Simulation summary

When the intrinsic stacking fault (ISF) on (111) in zinc telluride (ZnTe) (F-43m) (with 10×10²⁰ free holes per cm³) is calculated with r2SCAN, the normal displacement across the fault (positive for expansion) is 0.04 Å.
We ran transition-state theory on ωB97M-V//r²SCAN+rVV10 on HfCl4 adsorbed on a full inhibitor layer of HCOOH (bound by HCOOH + NH2* → CHO2* + NH3; 4.3 per nm²) on non-crystalline Si3N4 with 4.3 surface NH2 and 4.3 surface NH per square nanometer (1.16 nm² cell) (remark: not checked against measurements; one patch of a glass that a learned potential made; the slab has a lower form; with estimated vibrations) and found that its Arrhenius activation energy E_a,des for desorption of the intact molecule, T = 250 °C is 1.78 eV, its log10 of the molecular desorption rate constant in s⁻¹ at 150 °C is -4.1, its log10 of the molecular desorption rate constant in s⁻¹ at 250 °C is -0.1 and its log10 of the molecular desorption rate constant in s⁻¹ at 350 °C is 2.7.
We ran transition-state theory on optB88-vdW//r²SCAN+rVV10 on tricarbonyl(trimethylenemethane)ruthenium adsorbed on a full inhibitor layer of octylphosphonic acid (bound by OctPO3H2 + OH* → PC8H18O3* + H2O; 0.7 per nm²) on methylated amorphous SiO2 with 2.8 Si-CH3/nm² and 1.4 OH/nm² (model of SiOCH) (1.45 nm² cell) (remark: not checked against measurements; one patch of a glass that a learned potential made; the slab may have a lower form; with estimated vibrations) and found that its Arrhenius activation energy E_a,des for desorption of the intact molecule, T = 250 °C is 0.76 eV, its log10 of the molecular desorption rate constant in s⁻¹ at 150 °C is 8.4, its log10 of the molecular desorption rate constant in s⁻¹ at 250 °C is 10.2 and its log10 of the molecular desorption rate constant in s⁻¹ at 350 °C is 11.4.
We ran detailed balance with unit sticking on r²SCAN+rVV10//rev-vdW-DF2 on Al(Me-amd)(C2H5)2 adsorbed on Al-terminated θ-CuAl2(001) (Me-amd: N,N'-dimethylacetamidinate) (remark: the same calculation in rev-vdW-DF2 missed its lab check on binding energies) and found that its log10 of the rate constant for desorption in s⁻¹ at 200 °C is 1.1, its log10 of the rate constant for desorption in s⁻¹ at 300 °C is 4.8 and its log10 of the rate constant for desorption in s⁻¹ at 400 °C is 7.3.
We ran r²SCAN+rVV10 on Mg-doped polar orthorhombic Hf0.5Zr0.5O2 (Pca2₁) with Mg on 3.12% of cation sites and charge-compensating vacancies on 1.56% of O sites ((111) film at -3% biaxial strain, one quasi-random Zr16Hf15MgO63 cell, uniform polarization reversal with the polar and spacer layers swapping roles) (remark: this method missed its lab check; real films switch at far lower fields) and found that its intrinsic coercive field from max. dE/dP along the path, forward switching is 8.7 MV/cm and its intrinsic switching field from the maximum slope of the energy path, backward is 5.9 MV/cm.
We ran r²SCAN+rVV10 on a Cl atom (bonded to Si, and to Mo of the surface) of intact adsorbed SiMe3Cl on Mo(110), with half a layer of O in threefold hollows (2×1) (coverage 0.89 per nm²) (remark: at best metastable, as a reacted form is lower) and found that its bond distance R(Cl–Si) is 2.15 Å, its Cl–Mo bond length to the surface is 2.82 Å and its height above the topmost non-hydrogen atom of the adsorbate-free surface is 1.5 Å.
When an O atom (bonded to 2 Si at 1.62 Å with an angle of 135°; 2.0 Å from the defect's centre; 3.0 Å into the amorphous SiO2 from the interface) at a Si dangling bond (backed by three O) with added F (charge 0; 3.9 Å into the amorphous SiO2 from the interface) in a stack of SiO2 on Si(001) (model 3) is calculated with r²SCAN ΔSCF on HSE06 geometries (remark: atoms' shifts narrowly missed their lab check; one small model of the interface), the O 1s chemical shift from the average binding energy in the bulk-like region of the amorphous SiO2 in the absence of the defect is 0.07 eV.
We ran B3LYP-D4/C-PCM with no outer waters on [TeO(H3SiO4)(OH)4]− in water (octahedral, singlet, ligand bound by 1 O, protonated at O ×3; ligand, in any protonation state: silicate) and found that its Te–O bond distance to the ligand is 2.013 Å, its Te–O(oxo) bond distance is 1.861 Å, its shortest tellurium–hydroxide bond length is 1.987 Å and its longest Te–OH bond is 1.999 Å.